| compound | symmetry | system | functional | remark | result |
|---|---|---|---|---|---|
| O vacancy with 2 Al in place of Hf and Zr beside it near the interface of orthorhombic Hf0.5Zr0.5O2(100) on amorphous SiO2 | - | in orthorhombic Hf0.5Zr0.5O2, 0.3 Å from interface 1 | hybrid DFT (HSE06) | one site in one model; this method missed its lab check | transition level above valence band of orthorhombic Hf0.5Zr0.5O2 (+2/0) 1.53 eV; transition level above valence band of orthorhombic Hf0.5Zr0.5O2 (0/-2) 4.54 eV |
| gas-phase dissociative electron attachment e⁻ + isoprene → CH3CCH2 + C2H3⁻ | - | parent molecule: 2-methyl-1,3-butadiene | CCSD(T)//ωB97X-D3(BJ) | not checked against measurements | thermochemical threshold energy at 0 K 4.14 eV |
| [CH3][N]1[Si]2[N]([CH3])[C]12[CH3] adsorbed on Ru(10-11) | - | - | rev-vdW-DF2 | a bond is so stretched that an adsorbate may be little more than its pieces | shortest bond from adsorbate N to surface Ru 2.13 Å; shortest bond from adsorbate Si to surface Ru 2.44 Å; shortest bond from adsorbate C to surface Ru 2.16 Å; longest C-N bond length within the adsorbate 1.48 Å; N-Si bond length within the adsorbate 1.90 Å; C-C bond length within the adsorbate 1.51 Å |
| α-cristobalite SiO2(101) with 4.9 single Si-OH groups per nm² | - | reaction O-WCl4* + H2O → O-WCl3(OH)* + HCl (co-reactant's ligand exchange; following O-H* + WCl5 → O-WCl4* + HCl; the grafted W is bonded to one O and one OH of the surface), surface supercell of 1.63 nm² | transition-state theory on HSE06-D3(BJ)//r²SCAN+rVV10 with a ωB97M-V cluster correction | r2SCAN+rVV10 missed its lab check on barriers; the products lie above the transition state; the saddle may be that of another motion | log10 of the rate of crossing the barrier in s⁻¹ (from the gas at 1 Torr, per free site, 400 °C) 4.2; log10 of the rate constant of crossing the barrier in s⁻¹ (from the adsorbed state, 100 °C) -0.5; log10 of the rate constant of crossing the barrier in s⁻¹ (from the adsorbed state, 200 °C) 2.4; log10 of the rate constant of crossing the barrier in s⁻¹ (from the adsorbed state, 300 °C) 4.3; log10 of the rate constant of crossing the barrier in s⁻¹ (from the adsorbed state, 400 °C) 5.7 |
| Si (Fd-3m) with Al on 0.463% of the Si sites (2.3×10²⁰ cm⁻³) | - | periodic array of neutral dopants, at the undoped r2SCAN lattice, no spin-orbit coupling | DFT (r2SCAN) | the same calculation in HSE06 missed its lab check | optical effective mass (undoped host with as many holes in rigid bands) 0.333 m_e; unscreened plasma energy (undoped host with as many holes in rigid bands) 0.975 eV |
| amorphous oxide with a metal composition of In:Ga:Zn = 1:3:6 | - | Zn atom (bonded to 3 O and 1 H; to 4 O without the defect; 1.77 Å from the defect) at an O vacancy holding one H (charge -1; as H on metal; the missing O was bonded to 1 In, 1 Ga and 2 Zn; nearest metals Ga at 1.9 Å, Zn at 2.0 Å, Zn at 2.3 Å, In at 2.9 Å and Zn at 3.5 Å) | LAK on r²SCAN geometries | such values missed their lab check; a learned potential made the glass; it may ionize in a larger cell; metals trap two of the electrons, and in HSE06 such forms are almost never as stable as charge +1 | quadrupole coupling C_Q of ⁶⁷Zn -27.2 MHz |
| ordered Hf0.5Zr0.5O2 | Pc | substitutional Si on the Hf site (SiHf), polar orthorhombic phase, Hf and Zr in alternate (001) planes, charge -1, spin 1/2, about C1 symmetry, nucleus: O with 1 Si at 1.70 Å, 1 Hf at 2.11 Å and 1 Zr at 2.26 Å, 1.7 Å from the atom with the most spin | PBEsol on HSE06 geometries | - | isotropic ¹⁷O hyperfine coupling a -48.1 MHz; axial ¹⁷O hyperfine coupling b (A∥ = a + 2b) -7.04 MHz; quadrupole coupling eQVzz/h of ¹⁷O 2.98 MHz; net spin on the atom (in its Voronoi cell) 0.048 electrons |
| H adatom on freestanding monolayer β-antimonene | - | - | hybrid DFT (HSE06) | not checked against measurements | binding energy of the free neutral atom to the sheet (positive if bound) 1.14 eV |
| cubic diamond (C) | - | B interstitial (B_i), charge +1, Cs but nearly C2v symmetry, local vibrational mode: the 2nd highest of 2 | RPBE at r²SCAN's lattice | the structure may be metastable in r2SCAN | harmonic wavenumber 1508 cm-1 |
| gas-phase dissociative ionization e⁻ + BMe(OtBu) → BMe + OtBu⁺ (rearranged) + 2 e⁻ | - | - | PBE0-D3(BJ)//ωB97X-D3(BJ) | not checked against measurements | thermochemical threshold energy at 0 K 10.80 eV |
| H/Si(111) at a coverage of one H on every top-layer Si atom | - | etch step (*Si)SiH(OH)2 + HCl(g) → *SiH + SiHCl(OH)2(g) (HCl breaking the last Si-Si back bond), in-plane cell area of 1.15 nm² | r²SCAN+rVV10 | - | length of the new Si-H bond in the product 1.50 Å |
| S at the Σ7 symmetric tilt GB with (321) boundary plane and [-111] rotation axis in fcc Ir | - | lowest-energy site, one solute atom per 0.83 nm² | DFT (r2SCAN) | - | shortest S-Ir distance from the solute 2.27 Å; Bader charge of the S solute -0.24 e; Voronoi volume of the S solute 15.5 Å³ |
| amorphous oxide with a metal composition of In:Ga:Zn = 2:1:1 | - | O atom (bonded to 2 In and 2 Zn; 2.43 Å from the defect) at interstitial H (charge -1; as H on metal; nearest metals Zn at 1.7 Å, Zn at 1.8 Å, In at 2.1 Å, In at 3.1 Å and In at 3.3 Å) | DFT (r2SCAN) | not checked against measurements; a learned potential made the glass; usually not the lowest form at this charge; without the cell's charged background, about 0.2 eV higher per unit of positive charge; with the core hole its sign may differ | initial-state O 1s binding-energy shift (relative to its element's mean in the defect-free film) -0.09 eV; initial-state O 1s binding-energy shift (relative to the same atom without the defect) -0.31 eV |
| ion-pair production in the gas phase (e + TiFCl3 → TiCl3⁺ + F⁻ + e) | - | - | B2GP-PLYP-D3(BJ)//ωB97X-D3(BJ) | not checked against measurements | thermochemical threshold energy at 0 K 10.95 eV |
| bare MgO(100) | - | one impact of a neutral 35 eV Ar atom, incident along the normal, on a line that passes 1.09 Å from O at the top and 1.11 Å from Mg at the top, slab at 0 K, at the moment of the greatest force on the projectile | r²SCAN molecular dynamics | the total energy wasn't well conserved; one trajectory, not a mean | kinetic energy of the projectile 15.66 eV |
| Ti(N(CH3)2)2(HCl)N adsorbed on N/Ti-terminated TiN(100) | - | - | RPBE//rev-vdW-DF2 | the same calculation in rev-vdW-DF2 missed its lab check; some starts fell apart, so it may be short-lived | formation energy (against Ti(s), CH4(g), NH3(g), HCl(g) and H2(g)) 6.10 eV |